{"formula": "SbBO4", "sg": "#141", "case": "temperature: 300", "xc": "Boltzmann equation in r2SCAN", "Tr(κ_L)/3 at room temperature from DFT (r2SCAN) and the Boltzmann transport equation [W/(m K)]": 24.29, "r2SCAN phonon thermal conductivity κ_ph in the direction of poorest heat conduction at room temperature [W/(m K)]": 22.2, "lattice thermal conductivity anisotropy ratio κ_max/κ_min at room temperature (BTE, r2SCAN)": 1.28, "mean relative phonon linewidth at room temperature (BTE, r2SCAN) [%]": 0.98, "relative coherence contribution to the lattice thermal conductivity at room temperature (BTE, r2SCAN) [%]": 1.89}
{"formula": "Ti2Sn3O10", "sg": "Pca21", "case": "(150) surface", "xc": "r²SCAN", "valence band maximum below the vacuum level [eV]": 7.13}
{"formula": "MgAl3", "sg": "#166", "xc": "PBEsol", "ΔH_f [eV/atom]": 0.03}
{"formula": "(010)-oriented CaGdTiTaO7 surface", "sg": "#74", "xc": "r²SCAN", "surface energy per unit area [J/m²]": 1.50}
{"formula": "MoC", "sg": "#109", "case": "temperature: 300", "xc": "r²SCAN", "remark": "without scattering by electrons; metallic, and in good metals electrons carry most of the heat; the lattice part leaves out scattering by electrons, so may be too high", "maximum directional lattice thermal conductivity at room temperature from the Boltzmann transport equation with r2SCAN [W/(m K)]": 138.13, "κ_L (avg., isotopically pure, 300 K, r2SCAN-BTE) [W/(m K)]": 228.32, "lattice thermal conductivity κ_a at room temperature from r2SCAN BTE calculations [W/(m K)]": 138.13, "κ_ph(300 K) parallel to b from the Peierls–Boltzmann equation at the r²SCAN level [W/(m K)]": 138.13, "κ_L along c at room temperature (r2SCAN-BTE) [W/(m K)]": 101.72}
{"formula": "NaGaSb4", "sg": "#62", "case": "temperature: 600, bands: hse06, carriers: electrons, doping: 19", "xc": "AMSET without the carriers' screening of phonons (r2SCAN's bands fitted to HSE06's, with spin-orbit coupling)", "AMSET thermopower at n = 10¹⁹ cm⁻³ and T = 600 K [uV/K]": -346, "(S²σ)_max (n-type, T = 600 K, AMSET) [μW/(cm K²)]": 29.0, "maximum n-type power factor along the best axis at 600 K (AMSET) [μW/(cm K²)]": 42.0, "n-type power factor anisotropy at 600 K (AMSET, best-axis peak over worst-axis value at the same doping)": 3.0, "maximum n-type thermoelectric figure of merit at 600 K for an assumed κ_L": 0.80}
{"formula": "Sc4As3Te", "sg": "#166", "xc": "PBEsol", "ΔH_f [eV/atom]": -1.42}
{"formula": "CdZn2TeIBr3", "sg": "#44", "xc": "HSE06", "calculated band gap E_g [eV]": 2.52}